IrCuZn6 in Pmm2 by DFT-r2SCAN => density of states N(E) averaged over approximately E_F ± 0.4 eV 0.282 states/eV per atom
WAl3 in Pmm2, manganese at the tungsten position (Mn_W), 1 in 8 by AM05 => density of states N(E) averaged over approximately E_F ± 0.4 eV 0.367 states/eV per atom, degree of spin polarisation around E_F -4.17 %, total spin magnetic moment of the cell 2.24 Bohr magnetons, maximum local spin moment 2.269 Bohr magnetons
Ge4SiC in I-4m2, aluminum at the germanium position (Al_Ge) (next to 2 C and 2 Ge), 1 in 20 by OFR2 => density of states N(E) averaged over approximately E_F ± 0.4 eV 0.138 states/eV per atom
ZrRuNiIn in F-43m, hafnium at the zirconium position (Hf_Zr), 1 in 8 by DFT-r2SCAN => density of states N(E) averaged over approximately E_F ± 0.4 eV 0.641 states/eV per atom
kappa-Co3AlC, silicon at the aluminum position (Si_Al), 25% Si by DFT-HSE06 => density of states N(E) averaged over approximately E_F ± 0.4 eV 0.321 states/eV per atom
TaW3SSe7 in Cm, tellurium at the selenium position (Te_Se) (site 4 of 7), 7.14% Te by r2SCAN+D3(BJ) (remark: doubtful: the cells may differ in a second way, such as a distortion that only some of them made, so their differences needn't come from the stated change) => density of states N(E) averaged over approximately E_F ± 0.4 eV 0.209 states/eV per atom
MnPSe4 in C2/m, arsenic at the selenium position (As_Se) (next to 1 Mn and 2 P), 1 in 24 by rVV10 => density of states N(E) averaged over approximately E_F ± 0.4 eV 0.375 states/eV per atom, degree of spin polarisation around E_F -13.60 %, total spin magnetic moment of the cell 13.34 Bohr magnetons, maximum local spin moment 2.676 Bohr magnetons
Sr3Ga8 in P-1, neutral gallium monovacancy (V_Ga) (site 2 of 4), 44-atom cell by DFT-PBEsol => density of states N(E) averaged over approximately E_F ± 0.4 eV 0.434 states/eV per atom
Cu13Zn3 in P-6m2, magnesium at the zinc position (Mg_Zn) (site 2 of 2), 1 in 9 by SOGGA => density of states N(E) averaged over approximately E_F ± 0.4 eV 0.289 states/eV per atom
Co3Zn in P-6m2 by DFT-PBEsol => density of states N(E) averaged over approximately E_F ± 0.4 eV 0.957 states/eV per atom, degree of spin polarisation around E_F -37.07 %, maximum local spin moment 1.576 Bohr magnetons
Mg6Ir in Cmcm, neutral iridium monovacancy (V_Ir), 42-atom cell by DFT-r2SCAN => density of states N(E) averaged over approximately E_F ± 0.4 eV 0.409 states/eV per atom
ZrTiSe4 in P2/m, aluminum at the zirconium position (Al_Zr), 1 in 4 by optB88-vdW => density of states N(E) averaged over approximately E_F ± 0.4 eV 0.236 states/eV per atom
IrAl3 in Cmcm by DFT (LDA) => density of states N(E) averaged over approximately E_F ± 0.4 eV 0.226 states/eV per atom
PtPdCu6 in P4/mmm, neutral Pd-on-Cu antisite (next to 8 Cu, 2 Pd and 2 Pt), 32-atom cell by DFT-HSE06 => density of states N(E) averaged over approximately E_F ± 0.4 eV 0.264 states/eV per atom
Nb13W3 in Amm2 by DFT-HSE06 => density of states N(E) averaged over approximately E_F ± 0.4 eV 0.998 states/eV per atom
In2SnGeTe4 in P2/m, neutral tin antisite on the germanium site (Sn_Ge), 32-atom cell by DFT-HSE06 => density of states N(E) averaged over approximately E_F ± 0.4 eV 0.354 states/eV per atom
Ba4PoI4 in C2/m by r2SCAN+SOC => density of states N(E) averaged over approximately E_F ± 0.4 eV 0.460 states/eV per atom
Y8FeSb3Te2Se2 in C2/m by SG4 => density of states N(E) averaged over approximately E_F ± 0.4 eV 0.544 states/eV per atom
TaMn4Rh in F-43m, Cr substituting for Mn, 1 in 16 by MS2 (remark: doubtful: the average over energy may be far from the value at the Fermi level itself, and can even change the other way) => density of states N(E) averaged over approximately E_F ± 0.4 eV 1.096 states/eV per atom
HfPd9Sn2 in P4/mmm, arsenic at the tin position (As_Sn), 1 in 4 by revTPSS => density of states N(E) averaged over approximately E_F ± 0.4 eV 0.334 states/eV per atom
La3IrIn3Sn2 in P-62m by rev-vdW-DF2 => density of states N(E) averaged over approximately E_F ± 0.4 eV 0.438 states/eV per atom
Ba2GaBi5 in I4mm, neutral gallium monovacancy (V_Ga), 32-atom cell by DFT-PBEsol => density of states N(E) averaged over approximately E_F ± 0.4 eV 0.545 states/eV per atom
Ba6Pt2Au in P-31m, neutral barium monovacancy (V_Ba), 27-atom cell by DFT-PBEsol (remark: doubtful) => density of states N(E) averaged over approximately E_F ± 0.4 eV 0.618 states/eV per atom
Cd4HgO5 in C2/m by DFT-r2SCAN => density of states N(E) averaged over approximately E_F ± 0.4 eV 0.310 states/eV per atom
Ag2SbTe2Se in Cmc21 by OFR2 => density of states N(E) averaged over approximately E_F ± 0.4 eV 0.613 states/eV per atom
Zr2Pt3Se10 in P-3m1, neutral platinum monovacancy (V_Pt) (site 2 of 2), 45-atom cell by r2SCAN+D3(BJ) => density of states N(E) averaged over approximately E_F ± 0.4 eV 0.185 states/eV per atom
SnGeSi3 in C2/m, neutral tin monovacancy (V_Sn), 30-atom cell by DFT-HSE06 => density of states N(E) averaged over approximately E_F ± 0.4 eV 0.150 states/eV per atom
Sr2Pd in Pnma, (001) surface, 4.8 Å film by r2SCAN+SOC => density of states N(E) averaged over approximately E_F ± 0.4 eV 0.728 states/eV per atom
BaAgAl3 in I4mm, neutral silver antisite on the aluminum site (Ag_Al) (5-fold site), 25-atom cell by v2-sregTM => density of states N(E) averaged over approximately E_F ± 0.4 eV 0.436 states/eV per atom
Zr3Ti3NiSb2 in P31m, vanadium at the titanium position, 1 in 9 by DFT-PBEsol => density of states N(E) averaged over approximately E_F ± 0.4 eV 0.990 states/eV per atom
Heusler NbCo2Al in Fm-3m, magnesium at the cobalt position (Mg_Co), 12.5% Mg by DFT-PBEsol => density of states N(E) averaged over approximately E_F ± 0.4 eV 0.566 states/eV per atom, degree of spin polarisation around E_F -11.50 %, total spin magnetic moment of the cell 6.213 Bohr magnetons, maximum local spin moment 1.087 Bohr magnetons
L12 NbRu3 in Pm-3m by optB88-vdW => density of states N(E) averaged over approximately E_F ± 0.4 eV 1.107 states/eV per atom